Computed values

When a neutral titanium-site vacancy in intermetallic Ti$_{2}$ZnAl$_{3}$ [P6$_{3}$/mmc] (36-atom cell, μ$_{i}$ = μ$_{i}$(pure element)) is calculated with DFT (r2SCAN), the formation energy is 2.63 eV.